Relaxed structures from a DFT study of B at the Σ19 (116)[1-10] symmetric tilt grain boundary in bcc W

They can include metastable forms and reference structures, such as a clean host or a free molecule. Learned potentials proposed many of the starting structures, and made any amorphous part.

A periodic cell (BW100), relaxed in r2SCAN with the first 14 atoms held:
101
Lattice="4.4816 6.9066 0 -4.4816 6.9066 0 0 0 26.3751" pbc="T T T"
W -1.121 4.735 0.912
W -1.121 11.643 0.912
W -3.362 7.052 1.128
W 1.12 7.052 1.128
W -1.121 2.187 1.663
W -1.121 9.094 1.663
W -1.121 4.652 24.527
W -1.121 11.56 24.527
W 1.12 2.424 25.357
W 1.12 9.331 25.357
W 1.12 5.018 25.921
W -1.121 7.213 25.904
W 3.361 7.213 25.904
W 1.12 11.925 25.921
W 1.12 4.362 2.306
W 1.119 11.267 2.304
W -1.121 6.612 2.746
W 3.361 6.612 2.746
W 1.12 1.854 3.226
W 1.12 8.761 3.227
W -1.121 4.015 3.819
W -1.121 10.922 3.819
W -3.361 6.222 4.279
W 1.12 6.222 4.28
W -1.121 8.395 4.801
W 3.361 8.395 4.801
W 1.12 3.668 5.319
W 1.119 10.575 5.319
W -1.121 5.848 5.83
W 3.361 5.848 5.83
W -3.362 8.032 6.331
W 1.12 8.033 6.332
W -1.121 3.306 6.856
W -1.121 10.213 6.856
W -3.361 5.489 7.378
W 1.121 5.486 7.372
W -1.118 7.662 7.881
W 3.359 7.662 7.881
W 1.12 2.945 8.366
W 1.12 9.861 8.369
W -1.127 5.121 8.933
W -1.113 12.028 8.933
W -3.361 7.279 9.419
W 1.12 7.29 9.416
W -1.122 2.601 9.875
W -1.12 9.508 9.875
W 1.12 4.777 10.462
W 1.12 11.679 10.525
W -1.123 6.874 10.97
W 3.363 6.874 10.97
W 1.121 2.238 11.328
W 1.121 9.135 11.32
W -1.134 4.429 12.209
W -1.105 11.336 12.209
W -1.151 1.841 12.723
B 1.121 4.182 12.68
W -3.361 6.616 12.709
W 1.12 6.554 12.714
W -1.089 8.748 12.723
W 1.121 2.239 14.07
W 1.12 9.113 14.093
W -1.127 6.788 14.358
W 3.37 6.788 14.359
W 1.123 4.758 14.891
W 1.122 11.654 14.856
W -1.117 2.562 15.501
W -1.124 9.469 15.502
W -3.361 7.213 15.944
W 1.12 7.242 15.953
W -1.124 5.07 16.437
W -1.116 11.977 16.437
W 1.12 2.896 17.014
W 1.12 9.817 17.013
W -1.119 7.607 17.483
W 3.36 7.607 17.483
W -3.361 5.435 18
W 1.121 5.431 18.008
W -1.122 3.248 18.521
W -1.12 10.155 18.521
W -3.361 7.973 19.032
W 1.12 7.974 19.033
W -1.122 5.789 19.538
W 3.362 5.789 19.538
W 1.12 3.604 20.054
W 1.12 10.508 20.057
W -1.121 8.327 20.582
W 3.361 8.327 20.582
W -3.361 6.147 21.082
W 1.12 6.148 21.082
W -1.12 3.951 21.57
W -1.121 10.858 21.57
W 1.12 1.777 22.132
W 1.12 8.685 22.132
W -1.121 6.519 22.626
W 3.36 6.52 22.626
W 1.12 4.297 23.07
W 1.12 11.205 23.071
W -1.121 2.127 23.724
W -1.121 9.033 23.724
W -3.361 6.915 24.169
W 1.12 6.914 24.17

A periodic cell (BW100), relaxed in r2SCAN with the first 14 atoms held:
101
Lattice="4.4816 6.9066 0 -4.4816 6.9066 0 0 0 26.3751" pbc="T T T"
W -1.121 4.735 0.912
W -1.121 11.643 0.912
W -3.362 7.052 1.128
W 1.12 7.052 1.128
W -1.121 2.187 1.663
W -1.121 9.094 1.663
W -1.121 4.652 24.527
W -1.121 11.56 24.527
W 1.12 2.424 25.357
W 1.12 9.331 25.357
W 1.12 5.018 25.921
W -1.121 7.213 25.904
W 3.361 7.213 25.904
W 1.12 11.925 25.921
W 1.118 4.402 2.312
W 1.119 11.308 2.312
W -1.122 6.653 2.742
W 3.36 6.652 2.742
W 1.119 1.906 3.225
W 1.12 8.813 3.225
W -1.122 4.088 3.821
W -1.122 10.993 3.822
W -3.363 6.302 4.283
W 1.12 6.303 4.283
W -1.122 8.486 4.799
W 3.36 8.488 4.799
W 1.119 3.773 5.325
W 1.119 10.679 5.325
W -1.122 5.965 5.831
W 3.36 5.966 5.829
W -3.362 8.156 6.333
W 1.119 8.157 6.333
W -1.122 3.44 6.855
W -1.122 10.348 6.858
W -3.361 5.633 7.38
W 1.117 5.634 7.38
W -1.122 7.824 7.884
W 3.36 7.825 7.882
W 1.118 3.113 8.382
W 1.12 10.02 8.382
W -1.122 5.307 8.921
W 3.359 5.304 8.909
W -3.362 7.486 9.429
W 1.117 7.486 9.429
W -1.122 2.798 9.89
W -1.122 9.693 9.891
W 1.109 4.976 10.493
W 1.127 11.882 10.493
W -1.122 7.12 10.985
W 3.36 7.147 10.961
W 1.126 2.468 11.389
W 1.114 9.376 11.39
W -1.125 11.609 12.017
W -1.123 4.68 12.078
W -3.347 6.764 12.597
W 1.102 6.765 12.597
W -1.122 2.126 12.791
W -1.122 9.1 12.831
W 1.089 1.937 14.181
W 3.36 6.606 14.202
W -1.122 6.675 14.23
W 1.149 8.844 14.181
B -1.12 11.115 14.229
W 1.115 4.534 14.75
W 1.125 11.441 14.752
W -1.122 2.35 15.576
W -1.121 9.236 15.591
W -3.363 6.996 15.953
W 1.122 6.995 15.952
W -1.121 4.897 16.402
W -1.121 11.8 16.451
W 1.115 2.739 17.039
W 1.125 9.646 17.04
W -1.121 7.42 17.505
W 3.36 7.435 17.496
W -3.358 5.271 17.993
W 1.116 5.271 17.992
W -1.121 3.115 18.538
W -1.121 10.012 18.543
W -3.365 7.833 19.037
W 1.123 7.833 19.037
W -1.121 5.664 19.543
W 3.36 5.662 19.545
W 1.12 3.49 20.061
W 1.12 10.396 20.061
W -1.121 8.226 20.586
W 3.361 8.227 20.584
W -3.363 6.052 21.083
W 1.121 6.052 21.083
W -1.121 3.866 21.581
W -1.121 10.772 21.581
W -3.362 8.613 22.132
W 1.12 8.613 22.131
W -1.121 6.462 22.625
W 3.361 6.462 22.622
W 1.12 4.242 23.078
W 1.12 11.148 23.078
W -1.121 2.093 23.728
W -1.121 9 23.73
W -3.362 6.888 24.165
W 1.12 6.889 24.165

A periodic cell (BW100), relaxed in r2SCAN with the first 14 atoms held:
101
Lattice="4.4816 6.9066 0 -4.4816 6.9066 0 0 0 26.3751" pbc="T T T"
W -1.121 4.735 0.912
W -1.121 11.643 0.912
W -3.362 7.052 1.128
W 1.12 7.052 1.128
W -1.121 2.187 1.663
W -1.121 9.094 1.663
W -1.121 4.652 24.527
W -1.121 11.56 24.527
W 1.12 2.424 25.357
W 1.12 9.331 25.357
W 1.12 5.018 25.921
W -1.121 7.213 25.904
W 3.361 7.213 25.904
W 1.12 11.925 25.921
W 1.119 4.341 2.299
W 1.12 11.248 2.299
W -1.122 6.591 2.747
W 3.36 6.592 2.748
W 1.119 1.83 3.227
W 1.119 8.737 3.227
W -1.122 3.983 3.815
W -1.122 10.892 3.813
W -3.363 6.188 4.273
W 1.119 6.188 4.273
W -1.122 8.357 4.795
W 3.359 8.358 4.803
W 1.117 3.628 5.311
W 1.119 10.534 5.311
W -1.123 5.797 5.83
W 3.36 5.799 5.828
W -3.367 7.978 6.325
W 1.123 7.978 6.326
W -1.122 10.152 6.833
W -1.122 3.255 6.855
W -3.362 5.427 7.37
W 1.117 5.427 7.37
W -1.123 7.578 7.858
W 3.359 7.594 7.892
W 1.107 2.89 8.339
W 1.13 9.797 8.34
W -1.124 11.948 8.9
W -1.123 5.059 8.956
W -3.381 7.201 9.426
W 1.135 7.202 9.425
W -1.123 9.375 9.78
W -1.123 2.521 9.859
W 1.121 4.718 10.527
W 1.111 11.623 10.528
W -1.123 6.856 11.002
W 3.358 6.699 11.116
B -1.127 11.157 11.153
W 1.083 2.176 11.279
W 1.155 9.082 11.281
W -1.122 4.476 12.229
W -1.121 8.935 12.607
W -1.121 1.905 12.709
W -3.326 6.675 12.731
W 1.083 6.674 12.732
W -1.113 11.461 13.362
W 1.133 2.294 14.06
W 1.108 9.2 14.062
W -1.121 6.906 14.331
W 3.362 6.946 14.441
W 1.096 4.829 14.872
W 1.148 11.734 14.875
W -1.12 2.658 15.501
W -1.121 9.537 15.511
W -3.345 7.319 15.952
W 1.105 7.319 15.952
W -1.119 5.155 16.453
W -1.12 12.061 16.465
W 1.119 2.975 17.012
W 1.122 9.882 17.013
W -1.12 7.68 17.494
W 3.361 7.683 17.501
W -3.358 5.494 18.001
W 1.117 5.494 18
W -1.121 3.307 18.53
W -1.121 10.215 18.527
W -3.361 8.026 19.037
W 1.12 8.026 19.037
W -1.12 5.841 19.546
W 3.361 5.841 19.548
W 1.12 3.648 20.057
W 1.12 10.554 20.056
W -1.121 8.369 20.592
W 3.361 8.371 20.594
W -3.363 6.185 21.084
W 1.122 6.185 21.084
W -1.121 3.986 21.573
W -1.121 10.891 21.574
W 1.12 1.804 22.135
W 1.121 8.711 22.136
W -1.121 6.541 22.633
W 3.36 6.542 22.63
W 1.121 4.317 23.069
W 1.119 11.224 23.069
W -1.121 2.139 23.729
W -1.121 9.045 23.729
W -3.362 6.922 24.172
W 1.12 6.923 24.172

A periodic cell (W100), relaxed in r2SCAN with the first 14 atoms held:
100
Lattice="4.4816 6.9066 0 -4.4816 6.9066 0 0 0 26.3751" pbc="T T T"
W -1.121 4.735 0.912
W -1.121 11.643 0.912
W -3.362 7.052 1.128
W 1.12 7.052 1.128
W -1.121 2.187 1.663
W -1.121 9.094 1.663
W -1.121 4.652 24.527
W -1.121 11.56 24.527
W 1.12 2.424 25.357
W 1.12 9.331 25.357
W 1.12 5.018 25.921
W -1.121 7.213 25.904
W 3.361 7.213 25.904
W 1.12 11.925 25.921
W 1.119 4.361 2.308
W 1.12 11.268 2.308
W -1.121 6.61 2.754
W 3.36 6.61 2.751
W 1.12 1.853 3.231
W 1.118 8.76 3.231
W -1.122 4.014 3.826
W -1.122 10.922 3.826
W -3.36 6.222 4.285
W 1.117 6.222 4.285
W -1.121 8.396 4.809
W 3.36 8.394 4.811
W 1.119 3.67 5.325
W 1.119 10.577 5.325
W -1.122 5.847 5.845
W 3.36 5.846 5.841
W -3.363 8.032 6.34
W 1.12 8.032 6.34
W -1.122 3.304 6.869
W -1.122 10.209 6.864
W -3.363 5.485 7.382
W 1.12 5.485 7.382
W -1.122 7.663 7.897
W 3.36 7.659 7.9
W 1.12 2.953 8.372
W 1.119 9.859 8.372
W -1.122 12.028 8.94
W -1.122 5.115 8.954
W -3.372 7.278 9.433
W 1.128 7.278 9.434
W -1.122 2.59 9.885
W -1.122 9.53 9.893
W 1.118 4.777 10.53
W 1.117 11.682 10.53
W 3.36 6.818 11.04
W -1.123 6.868 10.978
W 1.11 2.241 11.31
W 1.13 9.148 11.31
W -1.121 4.461 12.205
W -1.121 1.879 12.717
W -3.364 6.607 12.677
W 1.122 6.606 12.677
W -1.121 8.775 12.659
W -1.119 11.355 13.162
W 1.132 2.208 14.064
W 1.108 9.115 14.064
W -1.12 6.789 14.327
W 3.361 6.847 14.387
W 1.122 4.742 14.829
W 1.12 11.649 14.83
W -1.121 2.584 15.485
W -1.121 9.457 15.493
W -3.352 7.235 15.932
W 1.111 7.235 15.932
W -1.12 5.08 16.43
W -1.121 11.981 16.413
W 1.12 2.906 16.997
W 1.12 9.812 16.997
W -1.121 7.61 17.475
W 3.361 7.613 17.478
W -3.361 5.431 17.979
W 1.119 5.431 17.979
W -1.121 3.25 18.513
W -1.121 10.159 18.507
W -3.361 7.972 19.02
W 1.119 7.972 19.02
W -1.121 5.79 19.532
W 3.361 5.79 19.528
W 1.12 3.603 20.044
W 1.119 10.51 20.044
W -1.121 8.329 20.576
W 3.361 8.33 20.578
W -3.364 6.148 21.071
W 1.122 6.148 21.071
W -1.121 3.953 21.564
W -1.121 10.858 21.564
W 1.119 1.778 22.124
W 1.121 8.685 22.125
W -1.121 6.519 22.622
W 3.36 6.519 22.619
W 1.12 4.298 23.065
W 1.119 11.205 23.065
W -1.122 2.127 23.721
W -1.122 9.034 23.722
W -3.362 6.913 24.164
W 1.119 6.913 24.164

A periodic cell (BW99), relaxed in r2SCAN with the first 14 atoms held:
100
Lattice="4.4816 6.9066 0 -4.4816 6.9066 0 0 0 26.3751" pbc="T T T"
W -1.121 4.735 0.912
W -1.121 11.643 0.912
W -3.362 7.052 1.128
W 1.12 7.052 1.128
W -1.121 2.187 1.663
W -1.121 9.094 1.663
W -1.121 4.652 24.527
W -1.121 11.56 24.527
W 1.12 2.424 25.357
W 1.12 9.331 25.357
W 1.12 5.018 25.921
W -1.121 7.213 25.904
W 3.361 7.213 25.904
W 1.12 11.925 25.921
W 1.12 4.361 2.325
W 1.119 11.268 2.325
W -1.121 6.61 2.771
W 3.36 6.609 2.77
W 1.12 1.852 3.255
W 1.119 8.759 3.255
W -1.121 4.013 3.851
W -1.121 10.92 3.854
W -3.361 6.22 4.316
W 1.119 6.22 4.316
W -1.121 8.397 4.842
W 3.361 8.392 4.841
W 1.118 3.666 5.365
W 1.121 10.572 5.365
W -1.121 5.847 5.886
W 3.361 5.843 5.883
W -3.362 8.031 6.386
W 1.119 8.03 6.387
W -1.122 3.306 6.914
W -1.121 10.205 6.931
W -3.361 5.481 7.445
W 1.12 5.48 7.445
W -1.121 7.665 7.949
W 3.361 7.661 7.944
W 1.121 2.949 8.442
W 1.119 9.855 8.442
W -1.121 5.125 9.013
W -1.121 12.012 9.005
W -3.359 7.273 9.491
W 1.116 7.273 9.491
W -1.121 2.61 9.936
W -1.121 9.493 10.03
W 1.122 4.759 10.625
W 1.117 11.666 10.624
W 3.36 6.856 11.031
W -1.121 6.947 11.116
W 1.162 2.209 11.39
W 1.078 9.117 11.391
W -1.12 4.511 12.235
W -1.12 11.213 12.537
B -1.121 8.863 12.639
W -1.121 1.875 12.731
W -3.384 6.619 12.688
W 1.143 6.619 12.689
W 1.201 2.196 13.986
W 1.041 9.101 13.987
W -1.121 6.879 14.217
W 3.361 6.788 14.317
W 1.122 4.737 14.762
W 1.119 11.643 14.761
W -1.12 9.457 15.349
W -1.121 2.586 15.419
W -3.351 7.228 15.862
W 1.11 7.228 15.863
W -1.12 5.085 16.342
W -1.121 11.967 16.353
W 1.12 2.908 16.923
W 1.119 9.815 16.923
W -1.121 7.615 17.412
W 3.361 7.611 17.411
W -3.358 5.432 17.924
W 1.117 5.432 17.924
W -1.121 10.154 18.437
W -1.121 3.251 18.452
W -3.362 7.975 18.968
W 1.12 7.976 18.968
W -1.121 5.79 19.474
W 3.36 5.788 19.476
W 1.118 3.603 19.998
W 1.121 10.509 19.998
W -1.121 8.329 20.531
W 3.361 8.328 20.531
W -3.362 6.147 21.033
W 1.121 6.147 21.033
W -1.121 3.953 21.531
W -1.121 10.858 21.528
W 1.119 1.778 22.093
W 1.12 8.685 22.094
W -1.122 6.517 22.593
W 3.36 6.518 22.593
W 1.121 4.3 23.044
W 1.119 11.207 23.044
W -1.121 2.128 23.695
W -1.121 9.035 23.698
W -3.362 6.913 24.147
W 1.12 6.913 24.147

A periodic cell (BW100), relaxed in r2SCAN with the first 14 atoms held:
101
Lattice="4.4816 6.9066 0 -4.4816 6.9066 0 0 0 26.3751" pbc="T T T"
W -1.121 4.735 0.912
W -1.121 11.643 0.912
W -3.362 7.052 1.128
W 1.12 7.052 1.128
W -1.121 2.187 1.663
W -1.121 9.094 1.663
W -1.121 4.652 24.527
W -1.121 11.56 24.527
W 1.12 2.424 25.357
W 1.12 9.331 25.357
W 1.12 5.018 25.921
W -1.121 7.213 25.904
W 3.361 7.213 25.904
W 1.12 11.925 25.921
W 1.119 4.401 2.311
W 1.119 11.306 2.31
W -1.122 6.649 2.743
W 3.36 6.65 2.742
W 1.12 1.903 3.224
W 1.12 8.81 3.223
W -1.121 4.082 3.822
W -1.122 10.989 3.821
W -3.362 6.296 4.279
W 1.119 6.298 4.284
W -1.122 8.481 4.798
W 3.36 8.481 4.797
W 1.119 3.765 5.324
W 1.119 10.672 5.324
W -1.121 5.956 5.83
W 3.359 5.956 5.83
W -3.363 8.148 6.331
W 1.119 8.149 6.328
W -1.122 3.432 6.857
W -1.122 10.339 6.856
W -3.363 5.623 7.372
W 1.118 5.623 7.379
W -1.122 7.812 7.88
W 3.359 7.812 7.88
W 1.119 3.101 8.384
W 1.119 10.007 8.378
W -1.121 5.29 8.921
W 3.358 5.29 8.922
W -3.363 7.472 9.427
W 1.118 7.477 9.419
W -1.121 2.781 9.891
W -1.125 9.688 9.892
W 1.118 4.966 10.501
W 1.117 11.869 10.47
W -1.13 7.123 10.963
W 3.367 7.123 10.963
W 1.119 2.444 11.384
W 1.119 9.379 11.388
W -1.136 4.664 12.071
W -1.112 11.572 12.073
W 1.117 6.805 12.539
W -3.364 6.709 12.6
W -1.1 2.128 12.809
W -1.146 9.035 12.81
W 1.114 4.376 13.73
W 1.118 1.818 14.212
W -1.117 6.645 14.213
W 3.353 6.643 14.213
W 1.118 8.867 14.159
W 1.12 11.443 14.741
W -1.128 2.335 15.566
W -1.115 9.243 15.566
B 1.122 4.733 15.899
W 1.12 6.995 15.938
W -3.362 6.944 15.971
W -1.097 4.891 16.402
W -1.142 11.798 16.403
W 1.12 2.739 17.01
W 1.12 9.649 17.018
W -1.11 7.431 17.491
W 3.35 7.431 17.492
W -3.361 5.266 17.992
W 1.121 5.305 18.075
W -1.121 3.121 18.536
W -1.122 10.028 18.537
W -3.361 7.839 19.028
W 1.12 7.854 19.04
W -1.131 5.67 19.554
W 3.37 5.67 19.555
W 1.12 3.482 20.061
W 1.12 10.399 20.055
W -1.122 8.229 20.582
W 3.362 8.23 20.581
W -3.362 6.054 21.081
W 1.12 6.058 21.09
W -1.12 3.87 21.582
W -1.12 10.777 21.582
W -3.362 8.616 22.131
W 1.12 8.619 22.132
W -1.121 6.466 22.625
W 3.361 6.466 22.625
W 1.12 4.242 23.078
W 1.12 11.151 23.078
W -1.121 2.094 23.729
W -1.121 9 23.728
W -3.362 6.889 24.164
W 1.119 6.889 24.167

A periodic cell (BW99), relaxed in r2SCAN with the first 14 atoms held:
100
Lattice="4.4816 6.9066 0 -4.4816 6.9066 0 0 0 26.3751" pbc="T T T"
W -1.121 4.735 0.912
W -1.121 11.643 0.912
W -3.362 7.052 1.128
W 1.12 7.052 1.128
W -1.121 2.187 1.663
W -1.121 9.094 1.663
W -1.121 4.652 24.527
W -1.121 11.56 24.527
W 1.12 2.424 25.357
W 1.12 9.331 25.357
W 1.12 5.018 25.921
W -1.121 7.213 25.904
W 3.361 7.213 25.904
W 1.12 11.925 25.921
W 1.119 4.396 2.331
W 1.119 11.302 2.329
W -1.121 6.644 2.767
W 3.36 6.644 2.767
W 1.12 1.897 3.252
W 1.12 8.804 3.254
W -1.12 4.075 3.854
W -1.122 10.982 3.853
W -3.362 6.288 4.317
W 1.12 6.289 4.319
W -1.121 8.471 4.841
W 3.36 8.472 4.84
W 1.12 3.753 5.373
W 1.12 10.661 5.368
W -1.12 5.942 5.885
W 3.359 5.942 5.885
W -3.362 8.136 6.386
W 1.12 8.134 6.386
W -1.122 3.415 6.921
W -1.122 10.322 6.921
W -3.362 5.607 7.442
W 1.119 5.606 7.444
W -1.122 7.797 7.951
W 3.361 7.797 7.951
W 1.119 9.99 8.45
W 1.119 3.083 8.48
W -1.123 5.269 9.007
W 3.362 5.269 9.007
W 1.119 7.448 9.496
W -3.362 7.457 9.5
W -1.119 2.759 9.988
W -1.124 9.666 9.988
W 1.119 4.931 10.601
W 1.118 11.849 10.577
W -1.131 7.084 11.05
W 3.368 7.085 11.049
W 1.119 9.35 11.46
W 1.119 2.407 11.552
W -1.128 4.619 12.21
W -1.116 11.526 12.209
W 1.119 6.759 12.621
W -3.362 6.76 12.714
W -1.029 2.059 12.914
W -1.216 8.967 12.915
W 1.117 4.285 13.96
B 1.12 1.994 14.239
W 1.119 8.906 14.16
W -1.074 6.661 14.263
W 3.312 6.66 14.262
W 1.12 11.537 14.744
W -1.064 2.406 15.492
W -1.177 9.312 15.493
W -3.362 7.104 15.806
W 1.12 6.99 15.884
W -1.106 4.93 16.343
W -1.135 11.837 16.343
W 1.12 2.784 16.891
W 1.12 9.693 16.975
W -1.124 7.464 17.42
W 3.364 7.465 17.419
W -3.362 5.316 17.915
W 1.121 5.299 17.954
W -1.118 3.143 18.467
W -1.124 10.05 18.467
W -3.361 7.872 18.963
W 1.12 7.869 18.972
W -1.124 5.693 19.486
W 3.364 5.693 19.486
W 1.12 3.508 19.998
W 1.12 10.425 20.006
W -1.12 8.252 20.535
W 3.361 8.252 20.535
W -3.362 6.076 21.029
W 1.12 6.073 21.037
W -1.123 3.888 21.54
W -1.119 10.795 21.54
W 1.12 1.726 22.09
W 1.12 8.63 22.093
W -1.122 6.474 22.592
W 3.363 6.475 22.592
W 1.121 4.258 23.047
W 1.12 11.165 23.051
W -1.121 2.103 23.705
W -1.121 9.009 23.704
W -3.362 6.893 24.142
W 1.12 6.892 24.145

A periodic cell (W100), relaxed in r2SCAN with the first 14 atoms held:
100
Lattice="4.4816 6.9066 0 -4.4816 6.9066 0 0 0 26.3751" pbc="T T T"
W -1.121 4.735 0.912
W -1.121 11.643 0.912
W -3.362 7.052 1.128
W 1.12 7.052 1.128
W -1.121 2.187 1.663
W -1.121 9.094 1.663
W -1.121 4.652 24.527
W -1.121 11.56 24.527
W 1.12 2.424 25.357
W 1.12 9.331 25.357
W 1.12 5.018 25.921
W -1.121 7.213 25.904
W 3.361 7.213 25.904
W 1.12 11.925 25.921
W 1.119 4.402 2.315
W 1.119 11.307 2.313
W -1.122 6.65 2.748
W 3.36 6.65 2.748
W 1.12 1.904 3.229
W 1.119 8.812 3.228
W -1.121 4.085 3.829
W -1.122 10.991 3.829
W -3.362 6.298 4.287
W 1.119 6.3 4.291
W -1.121 8.483 4.807
W 3.36 8.483 4.807
W 1.119 3.769 5.334
W 1.119 10.676 5.333
W -1.121 5.959 5.842
W 3.359 5.959 5.843
W -3.362 8.152 6.342
W 1.119 8.153 6.339
W -1.122 3.435 6.871
W -1.122 10.342 6.87
W -3.363 5.627 7.387
W 1.118 5.627 7.391
W -1.123 7.816 7.897
W 3.36 7.816 7.897
W 1.119 3.108 8.402
W 1.119 10.011 8.393
W -1.122 5.295 8.942
W 3.36 5.295 8.942
W -3.363 7.478 9.442
W 1.119 7.482 9.435
W -1.121 2.784 9.91
W -1.124 9.691 9.911
W 1.118 4.97 10.521
W 1.118 11.875 10.495
W -1.132 7.128 10.987
W 3.369 7.128 10.987
W 1.119 2.451 11.408
W 1.119 9.387 11.408
W -1.119 4.669 12.103
W -1.127 11.576 12.104
W -3.363 6.717 12.619
W 1.118 6.81 12.559
W -1.101 2.132 12.832
W -1.144 9.039 12.832
W 1.118 4.436 13.779
W 1.118 1.872 14.245
W 1.118 8.869 14.181
W -1.102 6.644 14.254
W 3.339 6.643 14.254
W 1.121 11.458 14.753
W -1.126 2.367 15.584
W -1.117 9.274 15.585
W 1.119 6.944 15.89
W -3.361 6.967 15.971
W -1.112 4.9 16.401
W -1.128 11.808 16.401
W 1.12 2.766 17.007
W 1.12 9.646 17.021
W -1.11 7.432 17.483
W 3.35 7.432 17.483
W -3.362 5.268 17.982
W 1.12 5.28 17.987
W -1.119 3.119 18.532
W -1.124 10.026 18.532
W -3.362 7.844 19.018
W 1.119 7.839 19.017
W -1.12 5.669 19.538
W 3.359 5.669 19.538
W 1.119 10.398 20.048
W 1.12 3.49 20.05
W -1.12 8.232 20.576
W 3.36 8.232 20.575
W -3.362 6.056 21.069
W 1.12 6.055 21.073
W -1.121 3.872 21.575
W -1.12 10.778 21.575
W -3.362 8.618 22.122
W 1.12 8.616 22.122
W -1.123 6.465 22.618
W 3.363 6.465 22.618
W 1.12 4.246 23.07
W 1.12 11.15 23.073
W -1.12 2.095 23.725
W -1.123 9.002 23.725
W -3.362 6.889 24.158
W 1.119 6.889 24.162

A periodic cell (W100), relaxed in r2SCAN with the first 14 atoms held:
100
Lattice="4.4816 6.9066 0 -4.4816 6.9066 0 0 0 26.3751" pbc="T T T"
W -1.121 4.735 0.912
W -1.121 11.643 0.912
W -3.362 7.052 1.128
W 1.12 7.052 1.128
W -1.121 2.187 1.663
W -1.121 9.094 1.663
W -1.121 4.652 24.527
W -1.121 11.56 24.527
W 1.12 2.424 25.357
W 1.12 9.331 25.357
W 1.12 5.018 25.921
W -1.121 7.213 25.904
W 3.361 7.213 25.904
W 1.12 11.925 25.921
W 1.119 4.365 2.309
W 1.119 11.272 2.309
W -1.121 6.616 2.749
W 3.36 6.616 2.749
W 1.119 1.859 3.232
W 1.119 8.766 3.232
W -1.122 4.022 3.824
W -1.122 10.929 3.824
W -3.362 6.23 4.285
W 1.119 6.23 4.285
W -1.121 8.405 4.806
W 3.36 8.405 4.806
W 1.119 3.679 5.327
W 1.119 10.586 5.327
W -1.122 5.86 5.836
W 3.36 5.86 5.836
W -3.362 8.043 6.341
W 1.119 8.043 6.341
W -1.122 3.321 6.862
W -1.122 10.228 6.862
W -3.362 5.501 7.388
W 1.119 5.501 7.388
W -1.121 7.681 7.889
W 3.36 7.681 7.889
W 1.119 2.968 8.377
W 1.119 9.875 8.377
W -1.121 5.141 8.939
W -1.122 12.048 8.939
W -3.363 7.305 9.434
W 1.119 7.305 9.434
W -1.122 2.619 9.881
W -1.122 9.525 9.881
W 1.119 4.787 10.533
W 1.119 11.694 10.532
W -1.122 6.907 10.978
W 3.36 6.907 10.978
W 1.12 2.257 11.34
W 1.12 9.163 11.34
W -1.122 4.485 12.162
W -1.121 11.392 12.162
W -1.121 1.894 12.736
W -3.362 6.606 12.715
W 1.12 6.606 12.715
W -1.121 8.801 12.736
W 1.119 2.169 14.103
W 1.119 9.076 14.102
W -1.121 6.76 14.313
W 3.361 6.76 14.313
W 1.121 4.72 14.851
W 1.121 11.626 14.85
W -1.122 2.541 15.499
W -1.122 9.447 15.499
W -3.362 7.197 15.937
W 1.119 7.197 15.937
W -1.121 5.048 16.419
W -1.121 11.954 16.419
W 1.119 2.884 17.013
W 1.119 9.791 17.013
W -1.121 7.583 17.473
W 3.36 7.583 17.473
W -3.362 5.409 17.993
W 1.12 5.409 17.993
W -1.122 3.229 18.515
W -1.122 10.135 18.515
W -3.362 7.954 19.025
W 1.119 7.954 19.025
W -1.121 5.772 19.529
W 3.36 5.772 19.529
W 1.119 3.588 20.052
W 1.119 10.495 20.052
W -1.121 8.314 20.576
W 3.361 8.314 20.576
W -3.362 6.136 21.077
W 1.12 6.136 21.077
W -1.121 3.94 21.565
W -1.121 10.847 21.565
W 1.12 1.768 22.128
W 1.119 8.675 22.128
W -1.122 6.512 22.621
W 3.36 6.512 22.621
W 1.119 4.291 23.069
W 1.119 11.198 23.069
W -1.122 2.123 23.721
W -1.122 9.029 23.721
W -3.362 6.911 24.166
W 1.119 6.911 24.166
